{"formula": "Li4K4SeSTe2", "sg": "#107", "xc": "DFT-PBEsol", "remark": "doubtful", "hole eff. mass (directional harmonic avg.) [m0]": 0.883}
{"formula": "AlGa2P2N", "sg": "#44", "xc": "DFT-r2SCAN", "hole eff. mass (directional harmonic avg.) [m0]": 0.442}
{"formula": "Be5CdS4Te2", "sg": "#156", "xc": "DFT-PBEsol", "hole eff. mass (directional harmonic avg.) [m0]": 0.353, "arithmetic mean of the Voigt and Reuss shear moduli [GPa]": 40.95, "Hill-averaged Young's modulus [GPa]": 103.3, "elastic constant C11 [GPa]": 125.2, "elastic constant C12 [GPa]": 43.21}
{"formula": "Ga2In2STeSe2", "sg": "#6", "xc": "MGGAC", "hole eff. mass (directional harmonic avg.) [m0]": 0.441}
{"formula": "Ag2YInI6", "sg": "R3", "xc": "DFT (LDA)", "hole eff. mass (directional harmonic avg.) [m0]": 1.027}
{"formula": "In2Li2SeS3", "sg": "#5", "xc": "DFT-PBEsol", "hole eff. mass (directional harmonic avg.) [m0]": 0.546, "arithmetic mean of the Voigt and Reuss shear moduli [GPa]": 15.49, "Hill-averaged Young's modulus [GPa]": 40.90, "ω_max(Γ) of the simulation cell [1/cm]": 375.2, "ν_H": 0.320, "aggregate compressional wave velocity V_P [km s⁻¹]": 3.951}
{"formula": "TiLi2O3", "sg": "#44", "xc": "TM", "remark": "doubtful", "hole eff. mass (directional harmonic avg.) [m0]": 1.414}
{"formula": "Al2LuN3", "sg": "#44", "xc": "DFT (LDA)", "hole eff. mass (directional harmonic avg.) [m0]": 1.567}
{"formula": "AlAuYLi", "sg": "#216", "xc": "DFT (LDA)", "hole eff. mass (directional harmonic avg.) [m0]": 0.355}
{"formula": "Rb3AuI2", "sg": "I4/mmm", "xc": "HISS+SOC", "remark": "doubtful", "hole eff. mass (directional harmonic avg.) [m0]": 1.810}
{"formula": "SnZnF6", "sg": "#149", "xc": "vdW-DF2", "hole eff. mass (directional harmonic avg.) [m0]": 2.804, "arithmetic mean of the Voigt and Reuss shear moduli [GPa]": 25.97, "Hill-averaged Young's modulus [GPa]": 66.39, "elastic constant C11 [GPa]": 69.16, "elastic constant C12 [GPa]": 30.54}
{"formula": "Al5In2P3As4", "sg": "#160", "xc": "vdW-DF3-opt2", "hole eff. mass (directional harmonic avg.) [m0]": 0.293}
{"formula": "RbBrF", "sg": "#139", "xc": "DFT-PBEsol", "hole eff. mass (directional harmonic avg.) [m0]": 2.083, "arithmetic mean of the Voigt and Reuss shear moduli [GPa]": 8.55, "Hill-averaged Young's modulus [GPa]": 22.64, "elastic constant C11 [GPa]": 31.36, "elastic constant C12 [GPa]": 12.59}
{"formula": "LuNaPoTe", "sg": "#156", "case": "superlattice period 3 + 3", "xc": "DFT-PBEsol", "hole eff. mass (directional harmonic avg.) [m0]": 0.213, "arithmetic mean of the Voigt and Reuss shear moduli [GPa]": 19.28, "Hill-averaged Young's modulus [GPa]": 47.99, "ν_H": 0.245, "aggregate compressional wave velocity V_P [km s⁻¹]": 2.817, "speed of sound (shear waves, polycrystal) [km s⁻¹]": 1.637}
{"formula": "Na2Mg2AsBi", "sg": "P4mm", "xc": "DFT-PBEsol", "remark": "doubtful: the gap is so narrow that the bands may be inverted", "hole eff. mass (directional harmonic avg.) [m0]": 0.373}
{"formula": "Cu2InAlO4", "sg": "C2/m", "xc": "DFT-r2SCAN", "remark": "doubtful", "hole eff. mass (directional harmonic avg.) [m0]": 3.235}